Computed values

Q: What does r²SCAN+U give for Ni6MoO9 [R-3]?
A: The modulus of rigidity (G) is 85 GPa and the modulus of elasticity in tension is 217 GPa.